First-principles data

Within PET-OMat-S (machine-learned potential), a Cu substitutional on Fe (Cu_{Fe}) in Heusler Co2FeGe (on 1 of 8 sublattice sites) is found to have a substitution energy of 0.2 eV.

Within r2SCAN meta-GGA, a P substitutional on S (P_{S}) (next to 1 Ag and 3 In) in InAgS2 [Pmn21, orthorhombic] (on 1 of 16 sublattice sites) is found to have a substitution energy of 0.7 eV.

Within AM05, a Ni substitutional on Zn (Ni_{Zn}) in SnZnRh [F-43m, cubic] (on 1 of 8 sublattice sites) (remark: doubtful: it includes the strain energy of another functional's geometry) is found to have a substitution energy of 0.7 eV.

Pt4SrBa3Te4 [C2/m, monoclinic] was studied in DFT (PBEsol), where its transverse speed of sound in a polycrystal equals 1.753 km/s and its elastic Debye temperature equals 193.4 K.

Within r2SCAN meta-GGA, a Pb substitutional on Cu (Pb_{Cu}) in chalcopyrite InCuTe2 (on 1 of 8 sublattice sites) is found to have a mean distance from the doped site to its 4 nearest neighbours of 3.083 Å and a change in volume per atom of 5.025 %.

The (110) face of InAu4Ca5 [P4/mmm, tetragonal] (10.1 Å thick) was studied in HSE12s, where its calculated band gap equals 0.0 eV.

Within r2SCAN meta-GGA, a neutral In vacancy (site 1 of 2) in In2GaAl4As7 [R3m] (42-atom cell) is found to have a mean outward shift of the defect site's first shell of neighbours of -0.303 Å and a largest shift of a host atom of 0.434 Å.

HfSiC2 [P63mc, hexagonal] was studied in DFT (PBEsol), where its energy of formation equals -0.1 eV/atom.

A Pb substitutional on Nb (Pb_{Nb}) (5-fold site) in γ-Nb4N3 [I4/mmm, tetragonal] (x_Pb = 12.5%) was studied in HSEsol, where its density of states within about 0.4 eV of the Fermi level equals 0.320 states/eV per atom.

A (10-10) film of Cu2ScMg (around 11 Å in thickness, indices relative to the ordered structure's axes, outermost Cu exchanged for Pd) was studied in DFT (PBEsol), where its density of states within about 0.2 eV of the Fermi level equals 0.638 states/eV per atom.

A neutral vacancy on the Y sublattice (V_{Y}) (next to 2 As, 1 Ga and 3 Se) in GaY6As2Se3 [C2/m, monoclinic] (36-atom supercell, referenced to the pure elements) was studied in PET-OMAD-S (machine-learned potential), where its defect formation energy equals 3.4 eV.

Within PBEsol+DMFT, the (110) surface of FePdNi4 [C2/m] (6.4 Å film) is found to have a largest lasting moment of a d shell in the paramagnet of 2.739 μB and a largest instantaneous moment of a d shell of 2.891 μB.

A neutral vacancy on the In sublattice (V_{In}) (site 1 of 2) in In3YLa2Te6 [C2/m, monoclinic] (36-atom supercell, referenced to the pure elements) was studied in PET-OMat-S (machine-learned potential), where its defect formation energy equals 0.3 eV.

Within MACE-MPA-0 (machine-learned potential), the (10-10) surface of Ta2Mo [P-3m1] (11.9 Å film) is found to have a surface energy of 2.8 J/m2.

Within r2SCAN meta-GGA, CoSc2Si2 [P4/mbm, tetragonal] is found to have an energy of formation of -0.7 eV/atom.

A Cl substitutional on Se (Cl_{Se}) in Ag2BaSiS3Se [Cm, monoclinic] (on 1 of 4 sublattice sites) was studied in r2SCAN meta-GGA, where its lattice constant a equals 8.069 Å, its lattice constant b equals 9.748 Å, its lattice constant c equals 6.291 Å, its mean distance from the doped site to its nearest neighbour equals 2.207 Å and its change in volume per atom equals 0.782 %.

Within DD-r2SCANH, Cd4S2TeSe [I-4] is found to have a calculated band gap of 1.8 eV.

A Cd substitutional on Ge (Cd_{Ge}) in chalcopyrite-type ZnGeP2 (x_Cd = 25%) was studied in r2SCAN meta-GGA, where its lattice constant a equals 5.433 Å, its lattice constant c equals 11.07 Å, its mean distance from the doped site to its 4 nearest neighbours equals 2.515 Å and its change in volume per atom equals 2.633 %.

Within HSE06 hybrid DFT, a neutral Zr vacancy (site 2 of 3) in Zr3Ta2AlC2 [P3m1] (32-atom cell, from the pure elements) (remark: doubtful: it includes the strain energy of another functional's geometry) is found to have a defect formation energy of 6.0 eV.

Cl substituting for O in Rb2AcOsO6 [Fm-3m] (16.7% Cl) was studied in r2SCAN meta-GGA, where its density of states within about 0.4 eV of the Fermi level equals 0.658 states/eV per atom.

Within HSE06 hybrid DFT, W substituting for Ta in Bi3TaO7 [C2221] (1 in 4) (remark: doubtful: it includes the strain energy of another functional's geometry) is found to have a substitution energy of 3.6 eV.

Within vdW-DF3-opt2, the neutral C interstitial (C_{i}) in Hf5Ge3N [P63/mcm, hexagonal] (36-atom supercell, referenced to the pure elements) (remark: doubtful: it includes the strain energy of another functional's geometry) is found to have a defect formation energy of 1.7 eV.

The (10-10) face of In4Ag2PdBa [R-3m, rhombohedral] (4.0 Å thick) was studied in HSE06 hybrid DFT, where its work function equals 3.7 eV.

Cs2GeF2Br4 [I4/mmm, tetragonal] was studied in PET-MAD-S 1.6 (machine-learned potential), where its volume equals 32 Å³/atom.